1. CsLuMnSe3 (Cmcm, no. 63): r2SCAN+rVV10 shifted to the HSE06 gap direct absorption edge (α = 1 μm⁻¹) 3.24 eV, calculated absorption onset energy minus bandgap 0.19 eV, direct absorption edge (α = 10 μm⁻¹) 3.32 eV, direct-transition absorption coefficient α(589 nm) 0.00 per μm, ideal PCE at 0.5 μm absorber thickness (direct transitions only) 2.6 %
2. La2Zr2O7 (Cmc21): r2SCAN mean Bader basin volume V_Bader of La 19.4 Å3, mean Bader basin volume V_Bader of Zr 10.1 Å3, mean Bader basin volume V_Bader of O 14.9 Å3
3. LaPt9In2 (R-3m, no. 166): r2SCAN width of the energy range where the principal components of Re ε differ in sign 0.00 eV, interband ε2 averaged over 800–2500 nm 52
4. β-yttrium borohydride: r2SCAN bulk modulus B0 32 GPa
5. SrAg2GaGe (Imm2, no. 44): r2SCAN Im ε_inter at ħω = 0.5 eV 16, Im ε_inter at ħω = 0.75 eV 20, Im ε_inter at ħω = 1 eV 17, Im ε_inter at ħω = 1.25 eV 13, Im ε_inter at ħω = 1.5 eV 17, Im ε_inter at ħω = 2 eV 21
6. Na3B5O9·H2O (Pca21): r2SCAN VB1–VB2 splitting 0.00 eV
7. Pt5GaAl2 (Pbam, no. 55): r2SCAN calculated bandgap 0.00 eV
8. FrPd2S3 (R-3m): r2SCAN+rVV10 conduction-band effective mass 0.53 m_e
9. KGdNb6Cl18 (R3, no. 146): r2SCAN+rVV10 Nb 4d-band center vs. VBM (occupied states) -3.20 eV, per-atom electron population of the occupied Cl(3p) states 5.3, Cl 3p-band center vs. VBM (occupied states) -4.39 eV
10. Mg2IrPt9 (P4/mmm, no. 123): r2SCAN Ir magnetic moment 0.82 μB
11. Y4Ni3Zn (Pmm2, no. 25): r2SCAN (remark: metallic, and in good metals electrons carry most of the heat) Pugh's ratio B/G 3.42, speed of sound (longitudinal) 4.18 km/s, shear-wave speed cs 1.92 km/s, vm 2.16 km/s, ΘD 234 K, minimum lattice thermal conductivity 0.59 W m-1 K-1
12. Ti2TaCo3 (P4/mmm, no. 123): r2SCAN optical dielectric constant (real part, 633 nm) 12, imaginary part of the relative permittivity at 633 nm 19